crystal; space group; system; theory; remark; result
clean TiN(100) surface; -; reaction WCl5 → WCl4* + Cl*, 1.16 nm² supercell; rev-vdW-DF2//r2SCAN+rVV10; "r2SCAN+rVV10 missed its lab check on barriers; its electronic state is in doubt"; "activation barrier from the adsorbed state 0.92 eV; energy of the transition state with respect to the separated reactants -4.26 eV"
gaseous GeMe3(OCH2CF3); -; name: trimethyl(2,2,2-trifluoroethoxy)germane; PBE0-D3(BJ)//ωB97X-D3(BJ); "not checked against measurements; the ion is at best metastable; a dipole-bound anion wouldn't show in this basis"; electron affinity E(optimized neutral) − E(optimized anion) -0.67 eV
dried amorphous SiO2, with strained, exposed Si and 1.4 free OH per nm²; -; reaction O-H* + HfCl4 → O-HfCl3* + HCl (first ligand exchange), 1.45 nm² surface cell; transition-state theory on rev-vdW-DF2//r2SCAN+rVV10; "r2SCAN+rVV10 missed its lab check on barriers; a higher saddle may lie on the way; a lower path may exist; one patch of a glass that a learned potential made"; "lg(r/s⁻¹) per free surface site, gas → TS, 1 Torr, 200 °C 3.5; lg(r/s⁻¹) per free surface site, gas → TS, 1 Torr, 300 °C 3.0; lg(r/s⁻¹) per free surface site, gas → TS, 1 Torr, 400 °C 2.7; common logarithm of the rate constant in s⁻¹ for the adsorbed reactant to cross the barrier at 100 °C 3.8; common logarithm of the rate constant in s⁻¹ for the adsorbed reactant to cross the barrier at 200 °C 5.7; common logarithm of the rate constant in s⁻¹ for the adsorbed reactant to cross the barrier at 300 °C 6.9"
gas-phase reaction Li(MeCp) → Li + MeCp; -; -; a collision-limit estimate on PBE0-D3(BJ); not checked against measurements; "log10 k∞ (s⁻¹), upper bound, 200 °C -19.0; log10 k∞ (s⁻¹), upper bound, 300 °C -12.7; log10 k∞ (s⁻¹), upper bound, 400 °C -8.2"
HCOOH/m-HfO2(-111), hydroxylated (terminal OH: 2.3 nm⁻², bridging OH: 2.3 nm⁻², H2O: 2.3 nm⁻²); -; 0.76 intact molecules per nm²; rev-vdW-DF2//r2SCAN+rVV10; "not checked against measurements; at best metastable, as a reacted form is lower in r2SCAN+rVV10"; E_ads (negative for stable adsorption) -1.07 eV
Sc-doped monoclinic HfO2 (P21/c) with Sc on 6.25% of cation sites and charge-compensating vacancies on 1.56% of O sites; -; εxx = εyy = -1% referred to the polar phase's (111) plane, this phase's own lowest-energy orientation, one SQS realization, Hf30Sc2O63; r²SCAN; "not checked against measurements; the monoclinic phase is strongly distorted"; "mean static relative permittivity at constant strain 21.8; strain-clamped static permittivity along the film normal, long axis at ~55° and twofold axis at ~55° to the normal, normal within its acute angle 20.6; orientationally averaged ε∞ 4.51; lowest principal static dielectric constant at constant strain 15.1; intermediate principal clamped static permittivity ε^S 21.1; greatest principal value of the static relative permittivity tensor at zero strain change 29.3"
model of the native oxide film on cobalt, wurtzite CoO(0001) with bridging OH at a surface density of 5.7 nm⁻²; -; reaction aniline → NHPh* + H* (by N-H scission), 1.40 nm² supercell, gas pressure 10 Pa; transition-state theory on rev-vdW-DF2//r2SCAN+rVV10; "this method missed its lab check on sticking probabilities; a lower path may exist; includes a rearrangement of the surface; the product can fall back, so it assumes a further step that takes 1 s; this method nearly closes the oxide's gap; with estimated vibrations"; "log₁₀ of the net reaction rate per surface site (s⁻¹) at 150 °C, side reactions ignored -5.4; log₁₀ of the net reaction rate per surface site (s⁻¹) at 250 °C, side reactions ignored -5.3; log₁₀ of the net reaction rate per surface site (s⁻¹) at 350 °C, side reactions ignored -6.7; log₁₀ of the net reaction rate per surface site (s⁻¹) at 450 °C, side reactions ignored -7.7"
pyridine adsorbed on Si(100)-(2×1), with one OH and one H on each dimer, and every OH on the same side of the row; -; 0.85 intact molecules per nm²; rev-vdW-DF2//r2SCAN+rVV10; not checked against measurements; E_ads (negative for stable adsorption) -0.71 eV
coincidence interface of Cu(111) with Mo(110); -; heterointerface cell of 10:8 surface cells at 5.3°, Mo lattice strained to fit by 0.3% and -1.7%; r2SCAN+rVV10; "the same calculation in r2SCAN missed its lab check; an idealized interface"; interfacial work of adhesion 4.22 J m-2
reaction MoH2Cp2* → MoH2(cyclo[CCHCHCHCH])(Cp)* + H* on Mo(110) precovered with 4.6 H per nm²; -; surface cell area 1.75 nm²; RPBE//rev-vdW-DF2; -; "activation energy from the adsorbed reactant 1.06 eV; transition-state energy referenced to the vapor-phase reactant -1.19 eV"
C; Fd-3m; interstitial H, in its lowest form at each charge; DD-r2SCAN; -; "(+/0) thermodynamic transition level above the valence band edge 1.58 eV; shift per unit pressure of the (+1/0) defect level measured from the valence band edge, ET − EV 8 meV/GPa; ∂(E_CBM − ε(+1/0))/∂P -2 meV/GPa"
clean Cu(111) surface; -; "(cyclopentadienyl)tris(dimethylamido)hafnium adsorbed on a full inhibitor layer of iodoethane (bound by EtI → C2H5* + I*; 2.7 per nm²), 1.48 nm² supercell"; transition-state theory on r2SCAN+rVV10; "not checked against measurements; with estimated vibrations"; "Arrhenius activation energy for molecular desorption (250 °C) 0.71 eV; log10 of the prefactor of molecular desorption in s⁻¹ at 250 °C 19.1; log10 of the molecular desorption rate constant in s⁻¹ at 150 °C 10.6; log10 of the molecular desorption rate constant in s⁻¹ at 250 °C 12.3"
unsupported 5-cation-layer Hf0.5Zr0.5O2 (111) slab cleaved from the centrosymmetric orthorhombic Pbcn phase; -; Miller indices referred to a 4.9 × 5.7 × 5.2 Å cell, alternating Hf and Zr planes, under +1.5% biaxial strain, clean surfaces; LDA on r2SCAN+rVV10 geometries; not checked against measurements; "surface formation energy (mean of both faces, relative to the equally strained crystal) 1.5 J m-2; ΔE vs. unstrained bulk m-phase (P21/c) 690.1 meV per cation; E_rel of the parent bulk at equal strain (ref. unstrained bulk m-phase, P21/c) 225.8 meV per cation; magnitude of the vacuum potential step across the slab 0.10 eV"
Br loss from adsorbed MoO2Br to give MoO2* and Br* on β-Mo2N(001) with Mo/N termination; -; -; r2SCAN+rVV10//rev-vdW-DF2; this method puts whole depositions too far uphill; ΔE_rxn (species adsorbed separately) -0.60 eV
the reaction CH3CH* → CH2CH* + H* on Al/Ir-terminated IrAl(110); -; -; harmonic transition-state theory on r2SCAN+rVV10//rev-vdW-DF2; the same calculation in rev-vdW-DF2 missed its lab check on barriers; "log10 of the forward rate constant in s⁻¹ at 200 °C 9.0; log10 of the forward rate constant in s⁻¹ at 300 °C 9.7; log10 of the forward rate constant in s⁻¹ at 400 °C 10.1; common logarithm of the rate constant of the back reaction in s⁻¹ per site, at 300 °C and unit coverages 3.4"
anatase TiO2; I41/amd; Mn on Ti's site, in its lowest form at each charge; HSE; "the supercell may bias an open shell's anisotropy; a doubtful electronic state; it may have changed its form; not checked against measurements"; ε(-1/-2) − E_VBM at -2% biaxial (001) strain 3.446 eV
gaseous AlMe(NH3); -; name: ammine(methyl)aluminium; ωB97M-V//ωB97X-D3(BJ); -; multiplicity of the electronic ground state 1
half-reaction [V(OH)2(H2O)4]⁺(aq) + H⁺(aq) + e⁻ → [V(OH)(H2O)5]⁺(aq); -; -; ωB97M-V/SMD//B3LYP-D4 with 12 explicit outer waters; the method's mean absolute error on like measurements is 0.19 V; E⁰ vs. standard hydrogen electrode -0.25 V
gaseous VO; -; name: vanadium monoxide; ωB97M-V without VV10//ωB97X-D3(BJ); not checked against measurements; orientationally averaged static electronic polarizability 13.0 Å³
clean Ru(0001) surface; -; reaction Ta(NtBu)(NMe2)3 → Ta(NMe2)3* + NtBu* (Ta(NtBu)(NMe2)3 = (tert-butylimido)tris(dimethylamido)tantalum), 1.01 nm² supercell, gas pressure 10 Pa; transition-state theory on r2SCAN+rVV10; "this method missed its lab check on sticking probabilities; crowded by its periodic images; with estimated vibrations"; "log10 of the pre-exponential factor for the reaction from the adsorbed state in s⁻¹ at 250 °C 13.1; log k (base 10, k in s⁻¹) for the surface reaction from the adsorbed state at 250 °C 5.6"
hydrogen adatom on fluorine-precovered iridium (111) (13.6 × 10¹⁴ F atoms/cm²); -; surface cell area 1.03 nm²; RPBE//rev-vdW-DF2; the same calculation in rev-vdW-DF2 missed its lab check on clean surfaces; "H2(g)-referenced formation energy -0.23 eV; change in E_ads with respect to the pristine surface (positive = less strongly bound) 0.14 eV"
gas-phase dissociative electron attachment e⁻ + Ru(allyl)(cod) → Ru(cod)⁻ + allyl; -; cod: 1,5-cyclooctadiene; B2GP-PLYP-D3(BJ)//ωB97X-D3(BJ); not checked against measurements; thermochemical threshold Eth(0 K) 2.65 eV
orthorhombic IrSi (iridium monosilicide); Pnma; suspended (001)-oriented film, 0.63 nm in thickness,, 8 atomic planes, Si termination top and bottom, bulk-truncated d12(Si–Ir) = 0.89 Å, 300 K, I ∥ [010]; RPBE on rescaled r2SCAN geometries; not checked against measurements; "conductance per unit width in the ballistic limit 3.96 G₀/nm; ballistic conductance normalised to cross-sectional area 0.484 ×10¹⁵ S/m²; specific ballistic conductance (G/A) divided by its bulk value 0.717; conductivity normalised by its bulk value at the same constant τ 0.576"
reaction Rh(acac)(CO)2* → Rh(CO)2* + acac* on Rh(111) precovered with 10.2 H per nm²; -; 1.57 nm² cell, acac: acetylacetonate; harmonic transition-state theory on r2SCAN+rVV10//rev-vdW-DF2; "the same calculation in rev-vdW-DF2 missed its lab check on clean surfaces' barriers; the barrier may be too high, as the path starts above the reactants' lowest state; the slab's lower magnetic state isn't used; may be too fast, as any rise to the separated fragments isn't counted"; "log10 of the forward rate constant in s⁻¹ at 200 °C -1.3; log10 of the forward rate constant in s⁻¹ at 300 °C 1.2; log10 of the forward rate constant in s⁻¹ at 400 °C 3.0; log10 of the reactive sticking probability at 300 °C, assuming no blocking by the layer 0.0"
gas-phase reaction HfCp(OMe)3 → HfCp(OMe)2 + OMe; -; -; PBE0-D3(BJ); -; "Hf-O bond length to the leaving ligand in the reactant 1.926 Å; cumulative Wiberg-Mayer bond order of the leaving ligand to the remaining fragment 0.97; relaxed force constant of the breaking bond 342 N/m; QTAIM charge of the leaving ligand in the reactant -0.67 e; electronic bond dissociation energy without fragment relaxation 492 kJ mol⁻¹"
amorphous phase of Si2N2O; -; reaction Si-N + H2O → Si-OH + H-N of one molecule with one Si-N bond, at the product geometry, for one 1.75 Å bond chosen as representative, which had 4 N around the attacked Si and 3 Si around the leaving N, at 90° and 151° to the bond; r2SCAN+rVV10; a learned potential made the glass; "net atomic charge on the attacked Si (Bader) 3.15 e; leaving N Bader charge -1.99 e; Bader charge of the oxygen from the molecule -1.46 e; Bader charge on the transferred H atom 0.44 e"
cubic InP (indium(III) phosphide); F-43m; stretched equally in all directions within (100), thickness unconstrained; GGA-PBEsol; -; "average biaxial true stress at 0.8% equibiaxial strain 0.70 GPa; average biaxial true stress at 2% equibiaxial strain 1.67 GPa; average biaxial true stress at 4% equibiaxial strain 3.13 GPa; average biaxial true stress at 6% equibiaxial strain 4.40 GPa; average biaxial true stress at 8% equibiaxial strain 5.53 GPa; average biaxial true stress at 10% equibiaxial strain 6.50 GPa"
gaseous LuCl⁻; -; doublet, anion of: lutetium monochloride; ωB97X-D3(BJ); more diffuse functions might bind the anion more; "Hirshfeld partial charge on lutetium -0.61 e; Hirshfeld partial charge on chlorine -0.39 e; Hirshfeld spin population on the Lu atom 0.99; Hirshfeld spin population on the Cl atom 0.01"
Si-rich a-SiN:H with 13 at.% H (Si52N56H16 model); -; reaction Si-N + H2 → Si-H + H-N of one molecule with one Si-N bond, at one 1.79 Å bond picked for a low product, with the attacked Si bonded to 3 N and 1 Si, and the leaving N to 3 Si at angles of 111° and 128° to the bond; r2SCAN+rVV10; "this method missed its lab check on reaction energies; the glass is a bond-switching model"; "Gibbs free energy of reaction at 25 °C with each gas at 1 bar -0.12 eV; Gibbs free energy of reaction at 400 °C with each gas at 1 bar 0.40 eV; Gibbs free energy of reaction at 900 °C with each gas at 1 bar 1.09 eV"
amorphous InGaZnO4 surface with OH at an areal density of 6.9 nm⁻²; -; "surface O atom (bonded to Zn and Ga, and to C of the adsorbate; 0.5 Å below the adsorbate-free surface's top heavy atom) beside intact adsorbed C2H4, coverage 0.86 × 10¹⁴ cm⁻²"; HSE06 ΔSCF on r2SCAN+rVV10 geometries; "its lab check passed, but had no case like this; one small patch, and a learned potential made the glass; the surface is metastable, as it has a lower form; a bond of the surface opens"; "BE(O 1s) relative to E_vac of the surface prior to adsorption (single-line experimental calibration) 536.28 eV; binding energy offset of the oxygen 1s photoemission peak from the substrate's own peak 1.74 eV"
coherent Hf film on TiN(111) whose next N plane is entirely O; -; -; r2SCAN+rVV10; -; epitaxial strain vs. relaxed hcp (0001) of the film material (tension > 0) -6.3 %
an O vacancy with added Cl near the interface of amorphous SiO2 on amorphous InGaZnO4 (model 2); -; 1.7 Å into the amorphous SiO2 from interface 1; HSE; "one site in one model; not checked against measurements"; binding energy of Cl relative to a free Cl atom (positive if bound), charge state 0 before and after binding 2.79 eV